Calculated properties

compound	space group	system	functional	substitutional energy [eV]
ordered Mg0.25Cd0.75Se0.25Te0.75	No. 38	As_Se, substitution level 1/4	r2SCAN meta-GGA	2.11